{"formula": "H₂O* → OH* + H* on Ir(111) already carrying 13.6 × 10¹⁴ F adatoms/cm²", "case": "1.03 nm² cell", "xc": "optB88-vdW//rev-vdW-DF2", "remark": "the same calculation in rev-vdW-DF2 missed its lab check on clean surfaces' barriers", "forward activation barrier from the adsorbed reactant [eV]": 1.96, "reverse Ea relative to isolated adsorbed products [eV]": 0.59, "coverage-induced shift of the transition-state energy from its clean-surface value, both relative to the gas phase [eV]": -0.33}
{"formula": "low-density amorphous InGaZnO₄ (5.24 g/cm³)", "case": "O atom (bonded to 2 In, 1 Ga and 1 Zn; 3.97 Å from the defect) at an O vacancy (charge 0; the missing O was bonded to 2 Ga and 2 Zn; nearest metals Ga at 1.5 Å, Ga at 1.6 Å, Zn at 2.5 Å, Zn at 3.3 Å and Zn at 3.6 Å)", "xc": "DFT-r2SCAN", "remark": "such values missed their lab check; a learned potential made the glass", "¹⁷O NMR quadrupolar coupling parameter C_Q [MHz]": 2.98, "EFG tensor asymmetry": 0.46}
{"formula": "the gas-phase reaction SiHCl3 → SiHCl2 + Cl", "xc": "a collision-limit estimate on CCSD(T)//PBE0-D3(BJ) with Lindemann falloff", "remark": "not checked against measurements", "lg(k_upper / s⁻¹) at 300 °C, 100 Pa of N₂": -25.6}
{"formula": "bare α-Al₂O₃(0001) slab", "case": "ordered monolayer of the phosphonic acid C8H19O3P (R-PO(OH)2 → RPO3H* + H*, R = octyl, H* on a surface anion)", "xc": "BEEF-vdW on rev-vdW-DF2 geometries", "remark": "not checked against measurements; a small difference, which magnifies errors; at one density or more, protons moved, so the layer isn't quite the equation's product; at one density or more, includes a rearrangement of the surface", "ΔE_rxn per additional molecule for a coverage change from 2.56 to 3.41 nm⁻² (exothermic if negative) [eV]": -2.0, "ΔE_rxn per additional molecule for a coverage change from 3.41 to 5.11 nm⁻² (exothermic if negative) [eV]": -1.8}